When F on O's site in amorphous In-Ga-Zn oxide (In:Ga:Zn = 3:1:1) (charge -1, as a fluoride ion, with two electrons trapped near it, with F bonded to In at 2.21 Å, In at 2.27 Å, In at 2.40 Å) is calculated with r2SCAN (remark: a learned potential made the glass; in a larger cell the conduction band may take its electrons), the ω_max of the defect (harmonic, host fixed) is 324 1/cm and the Bader charge q_Bader of that F is -0.82 e. When amorphous indium zinc oxide (1:5 In:Zn) with one O replaced by F (q = +1, fluoride, d(F–Zn) = 2.03 Å, d(F–In) = 2.19 Å, 2.48 Å) is calculated with r2SCAN (remark: a learned potential made the glass), the ω_max of the defect (harmonic, host fixed) is 379 1/cm and the Bader charge q_Bader of that F is -0.80 e. When N_O in a-Ga2O3 (charge -1, as a nitride ion, with N bonded to Ga at 1.81 Å, Ga at 1.82 Å, Ga at 1.83 Å) is calculated with r2SCAN (remark: a learned potential made the glass), the ω_max of the defect (harmonic, host fixed) is 850 1/cm and the Bader charge q_Bader of that N is -1.61 e. We ran r2SCAN on interstitial O in amorphous InGaZnO4 of low density (4.75 g/cm³) (charge -2, as an oxide ion, with O bonded to Ga at 1.91 Å, In at 2.17 Å, In at 2.21 Å, Zn at 2.34 Å) (remark: a learned potential made the glass) and found that its ω_max of the defect (harmonic, host fixed) is 581 1/cm and its Bader charge q_Bader of that O is -1.34 e.